Simulation summary

With optB88-vdW, we obtain for In2Rh (311) (Fm-3m) (11.4 Å film) an electron work function of 4.3 eV. Calculations on Pb2MgS2Se (P3m1) with PET-OMat-S (machine-learned potential) yield an elastic stiffness constant C44 of 37.20 GPa, a Poisson's ratio (Voigt–Reuss–Hill average) of 0.271, a vL (polycrystal) of 3.750 km/s, an aggregate shear-wave velocity VS of 2.101 km/s and a θD from the mean sound velocity of 238.4 K. Calculations on a neutral B vacancy (VB) in MgB2S4 (I4/m) (56-atom cell) with r2SCAN yield a mean outward relaxation of the nearest neighbours around the defect of 0.232 Å and a max. displacement of host atoms of 1.327 Å. With PBEsol, we obtain for the (010) surface of K2AuAgO4 (Amm2) (6.4 Å film) a surface energy of 0.2 J m⁻². Calculations on In2Cu2Hf2SeS5 (Pm) with r2SCAN yield an average distance d_avg from Se to the 3 nearest atoms of 2.720 Å and an average distance d_avg from S to the 3 nearest atoms of 2.448 Å. With MACE-MPA-0+D3(BJ) (machine-learned potential), we obtain for a sheet of Ag2CdP2S6 (C2/c) (2 layers) a cleaving energy of 0.4 J m⁻². With OFR2, we obtain for Si substituting for Al (SiAl) (site 1 of 2) in Al2InBP4 (R3m) (1 in 8) a substitutional energy of 1.6 eV. With HSE12s, we obtain for HgBeS2 (100) (Pna2_1) (16.0 Å film) an ionisation energy of 6.7 eV. Calculations on a neutral C interstitial in Hf2Ta3NbC6 (P-1) (24-atom cell) with MS-B86bl yield an electronic DOS in a window of about ±0.4 eV centered on the Fermi energy of 0.281 states/eV per atom. With GAM, we obtain for Cl substituting for Se (ClSe) (site 1 of 6) in Cd2MgSe3 (P1) (1 in 12) (remark: doubtful: it includes the strain energy of another functional's geometry) a substitutional energy of 0.1 eV. Calculations on Ga substituting for Zn (GaZn) (site 2 of 3) in AlZn4Au3Sr2 (C222) (1 in 12) with r2SCAN (remark: doubtful: two programs disagree under PBEsol) yield a lattice parameter a of 6.191 Å, a b-axis lattice constant of 6.071 Å, a c lattice constant of 11.13 Å and a mean dopant–neighbour distance over the 4 closest atoms of 2.609 Å. Calculations on Bi substituting for Pd in PdSe2 (Pa-3) (1 in 8) with r2SCAN yield a substitutional energy of 0.9 eV. Calculations on Ni substituting for Cr (NiCr) in CrNb2Ta3C6 (P3m1) (1 in 4) with HSE06 (remark: doubtful: the cell isn't fully relaxed) yield an electronic DOS in a window of about ±0.4 eV centered on the Fermi energy of 0.226 states/eV per atom, a spin polarization ratio near the Fermi energy of -8.21 %, a net μ_spin per cell of 9.235 Bohr magnetons and a largest on-site spin moment of 2.472 Bohr magnetons. Calculations on CuMg2LiAg4Sc8 (Imm2) with r2SCAN yield an enthalpy of formation of -0.2 eV per atom. Calculations on Al3In2P2As3 (100) (C2) (18.2 Å film) with vdW-DF (remark: doubtful: it includes the strain energy of another functional's geometry) yield a surface energy of 0.9 J m⁻². With r²SCAN+D4, we obtain for a sheet of N2S3Cl2 (P21) (1 layer) a CBM effective mass of 0.85 m0. Calculations on AgMo6 (100) (Fmmm) (7.8 Å film) with PET-OMAD-S (machine-learned potential) yield a surface energy of 3.0 J m⁻². Calculations on Ir4WMo3Zr4Hf4 (P-43m) with r2SCAN yield a mean atomic volume of 18 Å³/atom. With r2SCAN, we obtain for Y4SiSeS2 (P2/m) an electronic DOS in a window of about ±0.4 eV centered on the Fermi energy of 0.321 states/eV per atom. Calculations on Fe2SrNAs (100) (Cmcm) (3.9 Å film) with PBEsol+DMFT yield a largest long-lived d-shell local moment in the paramagnetic state of 1.048 Bohr magnetons, a largest equal-time local magnetic moment of any d shell of 2.039 Bohr magnetons and a quasiparticle mass enhancement of 2.374. With HSE06, we obtain for Au2GdSi2 (100) (I4/mmm) (6.3 Å film) an electronic DOS in a window of about ±0.2 eV centered on the Fermi energy of 0.377 states/eV per atom, a spin polarization ratio near the Fermi energy of 5.13 % and a largest on-site spin moment of 7.256 Bohr magnetons. Calculations on Hf2TiCu4Si4 (Immm) with PET-OMAD-S (machine-learned potential) yield an enthalpy of formation of -0.5 eV per atom. Calculations on a neutral Se antisite on the S site (SeS) (site 2 of 3) in Pb7S3Se4 (Cm) (42-atom cell) with LDA yield a theoretical largest eigenvalue gap in the neighborhood of the Fermi level of 0.246 eV and a theoretical occupied-unoccupied gap of 0.246 eV. With PBEsol+SOC, we obtain for the (100) surface of SmRu2Si2 (I4/mmm) (4.2 Å film) an electron work function of 4.2 eV.